DFT results

tetragonal (P42/nmc) HfO2 with Ga on 12.5% of the cation sites and Nb on 12.5% of the cation sites, stress-free, one quasi-random Hf24Ga4Nb4O64 cell by DFT (PBEsol) (remark: the same calculation in r2SCAN+rVV10 missed its lab check; the tetragonal cell is distorted, and is tetragonal only on average; the cell is held, and may deform if free; linear only in small fields) -> mean static permittivity (at fixed strain) 49.4, lowest principal static permittivity (at fixed strain) 20.2, middle principal static permittivity (at fixed strain) 60.9, highest principal static permittivity (at fixed strain) 67.1
Hf-doped SrTiO3 perovskite (1 Hf replacing Ti per 4 f.u.), (001) film coherently strained to SrRuO3, space group P1, pseudocubic axes a ≤ b, single domain, 0 K, constant strain by DFT (PBEsol) (remark: the same calculation in r2SCAN+rVV10 missed its lab check; functionals give different space groups; for one orientation of the dopants; the cell is polar, so this may be a frozen ferroelectric's response; omits the quantum motion that keeps real SrTiO3 non-polar) -> mean static permittivity 414, static permittivity normal to the film 43.7, static permittivity along a 580, static permittivity along b 620, static permittivity along c 43.7
monoclinic (P21/c) HfO2 with Y on 3.12% of the cation sites, Sc on 3.12% of the cation sites and compensating vacancies on 1.56% of the O sites, stress-free, one quasi-random Hf30YScO63 cell by DFT (r2SCAN) -> mean static permittivity (at fixed strain) 17.4, lowest principal static permittivity (at fixed strain) 14.7, middle principal static permittivity (at fixed strain) 18.1, highest principal static permittivity (at fixed strain) 19.5
tetragonal (P42/nmc) ZrO2:Mg with Mg at a cation-site fraction of 3.12% and compensating V_O at an O-site fraction of 1.56%, in-plane cell vectors of the polar phase's (111) plane scaled by +1% biaxial strain, own orientation of lowest energy, one special quasi-random Zr31MgO63 cell by DFT (r2SCAN) (remark: the same calculation in r2SCAN+rVV10 missed its lab check) -> mean static permittivity (at fixed strain) 53.7, static permittivity normal to the film (at fixed strain, with its fourfold axis at about 55° to the film's normal) 38.3, lowest principal static permittivity (at fixed strain) 19.1, middle principal static permittivity (at fixed strain) 50.7, highest principal static permittivity (at fixed strain) 91.3
Co-doped monoclinic HfO2 (P21/c) with Co on 6.25% of cation sites and charge-compensating vacancies on 3.12% of O sites, fully relaxed, single Hf30Co2O62 SQS by DFT (PBEsol) -> mean static permittivity (at fixed strain) 17.9, lowest principal static permittivity (at fixed strain) 15.1, middle principal static permittivity (at fixed strain) 18.8, highest principal static permittivity (at fixed strain) 19.7
tetragonal (P42/nmc) ZrO2:Gd with Gd at a cation-site fraction of 6.25% and compensating V_O at an O-site fraction of 1.56%, in-plane cell vectors of the polar phase's (001) plane scaled by +1% biaxial strain, own orientation of lowest energy, one special quasi-random Zr30Gd2O63 cell by DFT (PBEsol) (remark: the same calculation in r2SCAN+rVV10 missed its lab check; the tetragonal cell is distorted, and is tetragonal only on average; functionals disagree widely) -> mean static permittivity (at fixed strain) 19.7, static permittivity normal to the film (at fixed strain, with its fourfold axis in the film's plane) 22.0, lowest principal static permittivity (at fixed strain) 16.0, middle principal static permittivity (at fixed strain) 20.7, highest principal static permittivity (at fixed strain) 22.3
monoclinic (P21/c) ZrO2 with Ba on 3.12% of the cation sites and Ta on 6.25% of the cation sites, stress-free, one quasi-random Zr29Ta2BaO64 cell by r2SCAN+rVV10 -> mean static permittivity (at fixed strain) 21.0, lowest principal static permittivity (at fixed strain) 16.8, middle principal static permittivity (at fixed strain) 22.4, highest principal static permittivity (at fixed strain) 23.9
tetragonal (P42/nmc) Hf0.5Zr0.5O2:Sr with Sr at a cation-site fraction of 3.12% and compensating V_O at an O-site fraction of 1.56%, in-plane cell vectors of the polar phase's (001) plane scaled by -2% biaxial strain, own orientation of lowest energy, one special quasi-random Zr16Hf15SrO63 cell by r2SCAN+rVV10 (remark: this method missed its lab check; linear only in small fields) -> mean static permittivity (at fixed strain) 51.1, static permittivity normal to the film (at fixed strain, with its fourfold axis along the film's normal) 21.8, lowest principal static permittivity (at fixed strain) 21.4, middle principal static permittivity (at fixed strain) 57.3, highest principal static permittivity (at fixed strain) 74.7